We ran WC on the Hf-Pt-Ni-Zn compound HfPtNiZn (space group F-43m) (biaxially strained by +2% in the (111) plane) and found that its density of states within about 0.2 eV of the Fermi energy is 0.576 states/eV per atom and its Fermi-surface average of vF is 5.085 10⁵ m/s. When the Pd-Cu-In compound PdCu2In (space group P4/mmm) is calculated with HSE06, the density of states within about 0.2 eV of the Fermi energy is 0.302 states/eV per atom and the Fermi-surface average of vF is 9.417 10⁵ m/s. When BaO4 (space group P2/m) (on the lattice of CaO4) is calculated with rVV10, the density of states within about 0.2 eV of the Fermi energy is 0.918 states/eV per atom. When 1T-molybdenum ditelluride is calculated with rVV10, the density of states within about 0.2 eV of the Fermi energy is 0.471 states/eV per atom and the Fermi-surface average of vF is 3.205 10⁵ m/s. When the Mg-Y-Al-Sn compound MgYAlSn2 (space group P3m1) is calculated with r2SCAN+SOC, the density of states within about 0.2 eV of the Fermi energy is 0.156 states/eV per atom. We ran HSE06 on YRu2B2 (yttrium ruthenium boride) (space group I4/mmm) and found that its density of states within about 0.2 eV of the Fermi energy is 0.229 states/eV per atom. We ran HSE12 on Ga3In2Bi5 (space group I-4m2) (+2.4% biaxial strain in the (100) plane) and found that its density of states within about 0.2 eV of the Fermi energy is 0.039 states/eV per atom, its elastic strain energy is 10.02 meV per atom and its ⟨σ∥⟩ (tension positive) is 1.862 GPa. When the Zr-Pd-Au compound Zr4PdAu (space group P4/mmm) is calculated with LDA, the density of states within about 0.2 eV of the Fermi energy is 0.566 states/eV per atom. When the Hf-Nb-In-Sn compound Hf4Nb4InSn (space group Cmmm) is calculated with HSE06, the density of states within about 0.2 eV of the Fermi energy is 0.651 states/eV per atom. We ran r2SCAN+rVV10 on delta-NbNi3 (uniaxial [010] strain of +2%, laterally clamped) and found that its density of states within about 0.2 eV of the Fermi energy is 0.647 states/eV per atom, its elastic strain energy is 5.654 meV per atom and its uniaxial stress σ (positive in tension) is 7.348 GPa. We ran OFR2 on the Ta-Pt compound TaPt (space group Pmma) (uniaxial [001] strain of +2%) and found that its density of states within about 0.2 eV of the Fermi energy is 0.835 states/eV per atom, its Fermi-surface average of vF is 3.844 10⁵ m/s, its elastic strain energy is 6.402 meV per atom and its uniaxial stress σ (positive in tension) is 6.402 GPa. We ran SCAN+rVV10 on the Sc-Ti-Ir compound Sc2Ti3Ir (space group R-3m) and found that its density of states within about 0.2 eV of the Fermi energy is 1.169 states/eV per atom, its near-EF spin polarization is -2.51 % and its maximum spin magnetic moment on a single atom is 0.621 Bohr magnetons. We ran LDA on the Ca-La-Ru-Sn compound CaLaRu2Sn2 (space group P4mm) (biaxially strained by +4.5% in the (001) plane) and found that its density of states within about 0.2 eV of the Fermi energy is 0.633 states/eV per atom, its elastic strain energy is 53.21 meV per atom and its ⟨σ∥⟩ (tension positive) is 7.817 GPa. We ran AM05 on AlPt2Si2 (aluminum platinum silicide) (space group C2/m) and found that its density of states within about 0.2 eV of the Fermi energy is 0.256 states/eV per atom. When Y3Ni2Au (space group P4/mmm) is calculated with LDA, the density of states within about 0.2 eV of the Fermi energy is 0.734 states/eV per atom. When the Rh-Cu compound Rh2Cu (space group I4/mmm) (cell parameters taken from Au2Cu) is calculated with r²SCAN, the density of states within about 0.2 eV of the Fermi energy is 1.609 states/eV per atom, the Fermi-surface average of vF is 2.578 10⁵ m/s, the Drude ħω_p (rms average over x, y and z) is 4.915 eV, the Drude ħω_p (ab-plane component) is 5.196 eV, the ωp ∥ c is 4.300 eV and the ⟨ρλ⟩ (orientational average) is 6.926 10⁻¹⁶ Ω m².